With RPBE on rescaled rev-vdW-DF2 geometries, we obtain for substitutional Cl at the Mo site 4.1 Å below the Si-terminated Mo₃Si(110) surface (remark: the same calculation in rev-vdW-DF2 missed its lab check on pure metals) an E_sub (Cl from HCl(g) − ½H₂(g), Mo to Mo(s)) of 4.83 eV.